First-principles data

transition-state theory with Eckart tunneling on r2SCAN-D4//ωB97X-D3(BJ) predicts that the ligand-exchange pathway from Rh(CH₂CHCH₂)(CO)₂ + BH₃ to RhH(CO)₂ + BH₂CH₂CHCH₂ in the gas phase (remark: not checked against measurements; in ωB97M-V at 300 °C it's limited by the products' separation, so only an upper bound; overstated, as the saddle lies below the reactants) has a log10 of the rate constant in cm³ molecule⁻¹ s⁻¹ (100 °C, high-pressure limit) of -21.0, a log10 of the rate constant in cm³ molecule⁻¹ s⁻¹ (200 °C, high-pressure limit) of -17.9, a log10 of the rate constant in cm³ molecule⁻¹ s⁻¹ (300 °C, high-pressure limit) of -15.9 and a log10 of the rate constant in cm³ molecule⁻¹ s⁻¹ (400 °C, high-pressure limit) of -14.5.
harmonic transition-state theory on optB88-vdW//rev-vdW-DF2 gives SiHF* → SiH* + F* on Si-terminated C54-TiSi₂(111) (17.6 preadsorbed Si/nm²) (lateral cell area: 1.36 nm²) (remark: the same calculation in rev-vdW-DF2 missed its lab check on clean surfaces' barriers; the surface itself rearranges; the layer rearranges into a lower form than its reference; the layer has a lower arrangement that the search missed; the search may have missed a lower arrangement of the layer) a log10 of the forward rate constant in s⁻¹ (200 °C) of 1.7, a log10 of the forward rate constant in s⁻¹ (300 °C) of 3.7 and a log10 of the forward rate constant in s⁻¹ (400 °C) of 5.0.
r2SCAN-D4//ωB97X-D3(BJ) predicts that the gas-phase dissociative electron attachment e⁻ + GeMe(NH2)3 → GeMe(NH2)2 + NH2⁻ (remark: not checked against measurements) has a thermochemical threshold energy at 0 K of 2.93 eV.
harmonic transition-state theory on rev-vdW-DF2 predicts that the surface reaction PO(ads) → O(ads) + P(ads) on Mo(110) (remark: this method missed its lab check on barriers) has a log10 of the forward rate constant in s⁻¹ (200 °C) of 11.8, a log10 of the forward rate constant in s⁻¹ (300 °C) of 12.0, a log10 of the forward rate constant in s⁻¹ (400 °C) of 12.2 and a log10 of the backward rate constant in s⁻¹ (300 °C, per site at unit coverages) of -3.5.
rev-vdW-DF2//r2SCAN+rVV10 predicts that the removal of one surface atom as H2O(g) on MgO(111) pre-hydroxylated to 13.1 bridging OH per nm², with 1.1 HF per nm² subsequently adsorbed (A = 0.92 nm² per surface cell) (remark: not checked against measurements; a rebuilt layer, which a real surface needn't reach; an upper bound) has a removal energy (at the easiest site found, with any ligands taken from the surface) of 0.57 eV.
r2SCAN+rVV10 gives gallium and tantalum co-doped tetragonal-phase ZrO₂ (P42/nmc), at 12.5% and 12.5% of cation sites, respectively (cell and ions relaxed to zero stress, single Zr₂₄Ga₄Ta₄O₆₄ SQS cell) an effective coordination number of Ga of 4.4, a mean bond length of Ga of 1.918 Å, an effective coordination number of Zr of 6.3, a mean bond length of Zr of 2.131 Å, an effective coordination number of Ta of 5.9 and a mean bond length of Ta of 2.011 Å.
r2SCAN predicts that Mg on Zn's site in ZnInGaO4 (R3m) has a Bader charge of the Mg atom (defect charge 0) of 1.75 e.
RPBE//rev-vdW-DF2 predicts that SiH₃CH₂CHCH₂ on Ni/Si-terminated NiSi(111) (remark: the same calculation in rev-vdW-DF2 missed its lab check; some starts fell apart, so it may be short-lived) has an adsorption energy (negative if bound) of -0.73 eV and a formation energy (against CH4(g), SiH4(g) and H2(g)) of 2.64 eV.
transition-state theory on optB88-vdW//r2SCAN+rVV10 predicts that the reaction O-H* + MoO2Cl2 → O-MoO2Cl* + HCl at a full inhibitor layer of ethanol (bound by EtOH + OH* → C2H5O* + H2O; 3.4 per nm²), less one molecule per cell, on amorphous SiO₂ with 4.1 OH/nm² (1.45 nm² periodic slab, gas held at 10 Pa) (remark: not checked against measurements; one patch of a glass that a learned potential made; the slab has a lower form; with estimated vibrations) has a Arrhenius activation energy of the reaction from the adsorbed state (400 °C) of 0.69 eV, a log10 of the rate constant of the reaction from the adsorbed state in s⁻¹ (400 °C) of 8.0, a log10 of the reverse rate constant in s⁻¹ (400 °C) of 8.7, a Arrhenius activation energy of desorption of the gaseous product (400 °C) of 0.46 eV, a log10 of the rate constant of desorption of the gaseous product in s⁻¹ (400 °C) of 11.7 and a log10 of the reaction probability per collision (400 °C) of -4.0.
r2SCAN gives a Zn atom (bonded to 4 O at 1.95 to 2.01 Å) in amorphous In-Ga-Zn oxide (In:Ga:Zn = 2:2:1) (defect-free, quenched sample 5) (remark: such values missed their lab check; a learned potential made the glass) a quadrupole coupling C_Q of ⁶⁷Zn of 18.9 MHz and a field-gradient asymmetry η of 0.68.
optB88-vdW//rev-vdW-DF2 predicts that an atomic carbon overlayer on the Mo/Si-terminated tetragonal MoSi₂(110) surface (lateral cell area: 1.25 nm²) (remark: not checked against measurements; the surface itself rearranges; at best metastable in rev-vdW-DF2; may be far too high, as forms that rebuild the surface were set aside) has a mean formation energy per adsorbate (9.6 per nm², against CH4(g) and H2(g)) of 2.39 eV.
ωB97M-V//ωB97X-D3(BJ) predicts that CH₃CF₂⁺ → F⁺ + CH₃CF in the gas phase (parent molecule: 1,1-difluoroethyl radical) (remark: not checked against measurements) has a dissociation energy at 0 K of 14.39 eV.
PBEsol gives the ledge along [001] on the (110)-oriented surface of copper (Fm3̄m) (unreconstructed, monatomic step, from vicinal (650), terrace width 13.9 Å) (remark: rough, as it depends on the slab's thickness; such dipoles came out smaller than the few measured ones) a step dipole moment per period (positive if it lowers the work function) of 0.002 D.
optB88-vdW//rev-vdW-DF2 predicts that the H₂* + I* → HI* + H* step on the Al-terminated (110) facet of Al₃Ti (remark: not checked against measurements) has a reaction energy (each species adsorbed separately) of 1.24 eV.
CCSD(T)//PBE0-D3(BJ) gives the gas-phase reaction Ru(CO)4(PMe3) → Ru(CO)4 + PMe3 a bond dissociation enthalpy at 298 K of 188.1 kJ/mol.
r2SCAN-D4//ωB97X-D3(BJ) gives the gas-phase dissociative ionization e⁻ + MgCl(NHtBu) → Mg(NHtBu) + Cl⁺ + 2 e⁻ (remark: not checked against measurements) a thermochemical threshold energy at 0 K of 17.85 eV.